Computed values

α-cristobalite SiO2(101) with 4.9 single silanols per nm², reaction O-SiMe2(NMe2)* + MeOH → O-SiMe2(OMe)* + HNMe2 (co-reactant's ligand exchange; following O-H* + SiMe2(NMe2)2 → O-SiMe2(NMe2)* + HNMe2; the grafted Si is bonded to one O of the surface), 1.63 nm² cell
functional: RPBE//r²SCAN+rVV10
remark: not checked against measurements
adsorption energy before reaction (negative if bound): -0.26 eV
reaction energy (from the separated reactants to the separated products): -0.45 eV
reaction energy (from the separated reactants to the separated products, at the best site found): -0.57 eV

N_Mo in Mo(110) (site depth 4.4 Å), structural relaxation displaces nitrogen from the site
functional: RPBE on rescaled rev-vdW-DF2 geometries
remark: the same calculation in rev-vdW-DF2 missed its lab check on pure metals
substitution energy (N taken from gaseous NH3 minus 3/2 H2, Mo returned to solid Mo): 2.67 eV

amorphous ternary oxide containing indium and zinc in a mole ratio of 1 to 5, H atom (of a hydroxyl; nearest O at 0.983 and 2.01 Å; its O has Zn at 2.00 Å (which has 4 O), Zn at 2.07 Å (4 O), In at 2.22 Å (5 O)) at an O vacancy holding two H (charge +2; as one H on metal and a hydroxyl; the missing O was bonded to 1 In and 3 Zn; nearest metals Zn at 1.9 Å, Zn at 2.2 Å, In at 2.3 Å, Zn at 2.8 Å and Zn at 3.1 Å)
functional: LAK on r²SCAN geometries
remark: such values missed their lab check, which had only other elements; a learned potential made the glass
quadrupole coupling C_Q of ²H: 0.240 MHz
field-gradient asymmetry η: 0.06

amorphous TiO2 surface bearing 4.1 OH groups per nm², reaction C2H3O2* + H2 → AcOH + H* at a full inhibitor layer of acetic acid (bound by AcOH + OH* → C2H3O2* + H2O; 4.1 per nm²), cell footprint 1.46 nm²
functional: r²SCAN+rVV10
remark: this method missed its lab check on layers' densities and losses; one patch of a glass that a learned potential made
reaction energy (from the separated reactants to the adsorbed products): 1.14 eV
reaction energy (from the separated reactants to the separated products): 2.29 eV
desorption energy of the gaseous product: 1.15 eV

InGaZnO4 quenched into the amorphous state at 270 K ps⁻¹, O vacancy holding one H (charge 0; as H on metal; the missing O was bonded to 2 In, 1 Ga and 1 Zn; nearest metals Ga at 1.8 Å, Zn at 1.8 Å, In at 2.3 Å, In at 3.5 Å and In at 3.6 Å)
functional: r²SCAN
remark: not checked against measurements; a learned potential made the glass; this form is never the stable one in HSE06
standard deviation of the whole ESR pattern from In, Ga and H hyperfine splittings: 477.3 mT
standard deviation of the whole ESR pattern from In, Ga and H hyperfine splittings (without the nucleus that adds most): 29.5 mT
participation ratio of the spin (as a share of a cell of about 170 atoms): 0.036

barium iridium germanide BaIrGe3 (I4mm), r2SCAN-relaxed structure
functional: GGA-PBEsol
product ρλ of resistivity and mean free path (constant mean free path, along a): 25.0 ×10⁻¹⁶ Ω m²
product ρλ of resistivity and mean free path (constant mean free path, along c): 15.8 ×10⁻¹⁶ Ω m²
product ρλ of resistivity and mean free path (constant mean free path, from the conductivity's mean over directions): 20.9 ×10⁻¹⁶ Ω m²

CH3OH + Cl → CH3O + HCl reaction with all species adsorbed on Ru(0001)
functional: r²SCAN+rVV10//rev-vdW-DF2
remark: not checked against measurements
reaction energy (each species adsorbed separately): 1.42 eV

bare monoclinic-phase HfO2 (-111) substrate, C atom (bonded to H, N and C; one of 2 alike) of intact adsorbed pyridine, adsorption density 0.76 nm⁻²
functional: r²SCAN ΔSCF on r²SCAN+rVV10 geometries
remark: its lab check passed, but had no case like this
core-level C 1s binding energy (from the vacuum level of the adsorbate-free surface, calibrated to one measured line): 291.43 eV

gas-phase dissociative ionization e⁻ + PH2(SiMe3) → PH2 + SiMe3⁺ + 2 e⁻
functional: r²SCAN-D4//ωB97X-D3(BJ)
remark: not checked against measurements
thermochemical threshold energy at 0 K: 9.31 eV

the gas-phase dissociation W(CO)(N2)⁺ → W(N2) + CO⁺
functional: ωB97M-V//ωB97X-D3(BJ)
remark: not checked against measurements; includes a large, rough spin-orbit shift; a ground state's spin is unsure
dissociation energy at 0 K: 8.82 eV

the gas-phase reaction PH2(NHtBu) → PH2 + NHtBu
functional: a collision-limit estimate on ωB97M-V//PBE0-D3(BJ)
remark: not checked against measurements
log10 of an upper bound on the high-pressure rate constant in s⁻¹ (200 °C): -14.8
log10 of an upper bound on the high-pressure rate constant in s⁻¹ (300 °C): -8.9
log10 of an upper bound on the high-pressure rate constant in s⁻¹ (400 °C): -4.7

a shorted capacitor of wurtzite GaN (0001) between Ti(0001) electrodes, 8 cation planes thick, hcp Ti strained to fit the film, single domain
functional: RPBE on r²SCAN+rVV10 geometries
remark: the same calculation in r2SCAN+rVV10 missed its lab check; an electrode reconstructed; an interface reacted; carriers spilled into the film in r2SCAN+rVV10, so barriers and fields reflect a pinned band edge, not the interface; includes any change in the interface's bonding
change in the electron barrier on polarization switching (pointing away from the electrode minus toward it): -1.20 eV

hydrogen-passivated Si(100)-2×1 surface with a single H on every dimer atom, surface Si atom (bonded to H and 2 Si, and to C of the adsorbate; 0.1 Å above the adsorbate-free surface's top heavy atom) beside reacted COS (inserted into a surface Si-Si bond), adsorption density 0.85 nm⁻²
functional: HSE06 ΔSCF on r²SCAN+rVV10 geometries
remark: its lab check passed, but had no case like this; other products may be lower
core-level Si 2p3/2 binding energy (from the vacuum level of the adsorbate-free surface, calibrated to one measured line): 104.41 eV
core-level Si 2p3/2 binding-energy shift (relative to the substrate's own line): 0.50 eV

amorphous oxide with a metal composition of In:Ga:Zn = 1:1:2, O atom (neighbours Zn at 1.94 Å (which has 4 O), Ga at 1.98 Å (4 O), In at 2.24 Å (5 O), In at 2.32 Å (6 O); 2.32 Å from the defect) at an O vacancy (charge +2; the missing O was bonded to 2 Ga and 1 Zn; nearest metals Ga at 2.1 Å, Zn at 2.4 Å, Zn at 3.1 Å, Ga at 3.2 Å and Zn at 3.5 Å), spectral broadening 1 eV, measured ZnO peak used as the energy calibration standard
functional: r²SCAN with a full core hole
remark: not checked against measurements; a learned potential made the glass
peak cross-section of the O K-edge absorption (1st of 2 peaks): 1.56 Mb
peak cross-section of the O K-edge absorption (2nd of 2 peaks): 0.66 Mb

gas-phase reaction Si(OMe)3(SMe) → Si(OMe)3 + SMe
functional: a collision-limit estimate on CCSD(T)//PBE0-D3(BJ)
remark: not checked against measurements
log10 of an upper bound on the high-pressure rate constant in s⁻¹ (200 °C): -24.1
log10 of an upper bound on the high-pressure rate constant in s⁻¹ (300 °C): -16.6
log10 of an upper bound on the high-pressure rate constant in s⁻¹ (400 °C): -11.3

Sr-site-substituted SrTiO3 in the perovskite structure (7 Ba per 8 f.u.), single SQS cell clamped at its stress-free shape and volume, R3m space group, pseudocubic setting with a ≤ b ≤ c, one domain, T = 0 K
functional: r²SCAN+rVV10 with PBEsol's Born charges and ε∞
remark: this method missed its lab check; the field probably drives it into or near another form; the cell is polar, so this may be a frozen ferroelectric's response; omits the quantum motion that keeps real SrTiO3 non-polar
permittivity between fields of ±1 MV/cm (along c): 70.5
polarization induced by 1 MV/cm (along c, in the stiffer sense): 4.24 μC/cm²
energy density stored at 1 MV/cm (along c, in the stiffer sense): 2.01 J/cm³
polarization induced by 1 MV/cm (along c, in the softer sense): 8.06 μC/cm²
energy density stored at 1 MV/cm (along c, in the softer sense): 4.86 J/cm³

(0001)-oriented β-Si3N4 with 6.0 NH2 and 6.0 NH surface species per nm², band of the symmetric N-H stretch of hydrogen-bonded NH2 bonded to Si (one mode per cell) at the reacting site after the step N-H* + MoCl5 → N-MoCl4* + HCl, cell covering 1.5 square nanometres
functional: r²SCAN+rVV10
remark: the product may have lower forms
mean length of the stretching bonds: 1.014 Å
Cartesian force constant between the bond's two atoms (along the bond): 40.6 eV/Å²
hydrogen-bond length from H to Cl or N: 2.42 Å

hafnium zirconium oxide HfZrO4 (Pc), oxygen-oxygen pair (O(i)–O(i)), ferroelectric orthorhombic phase with alternating (001) planes of Hf and Zr, q = 0, at the O site neighboring 2 Zr at 2.04–2.16 Å and 1 Hf at 2.13 Å
functional: r²SCAN
Bader charge of Zr (one atom 3.5 Å from the defect's centre): 2.65 e
Bader charge of O (mean over 2 atoms 3.6 Å from the defect's centre): -1.34 e
Bader charge of O (one atom 4.6 Å from the defect's centre): -1.34 e
Bader charge of O (one atom 4.7 Å from the defect's centre): -1.34 e
Bader charge of O (one atom 5.7 Å from the defect's centre): -1.34 e

aqueous-phase Ge–O bond cleavage by H2O in the GeF3-OSiH3 model cluster for the oxide of SiGe, 3 additional explicit water molecules, pure water, associative mechanism
functional: r²SCAN-D4/SMD//B3LYP-D4
remark: this method missed its lab check
Gibbs energy of the fourth transition state relative to the separated reactants (Ge-O breaks, 25 °C): -12.7 kJ/mol
Gibbs energy of the product complex relative to the separated reactants (25 °C): -36.5 kJ/mol

monoclinic ZrO2 (P21/c), Co on Zr's site, in its lowest form at each charge
functional: HSE
remark: the supercell may bias an open shell's anisotropy; not checked against measurements
slope of the formation energy with tensile biaxial strain in the (001) plane (charge -1, Fermi level at the valence band top): 61 meV/%
slope of the formation energy with tensile strain under uniaxial stress along [100] (charge -1, Fermi level at the valence band top): -5 meV/%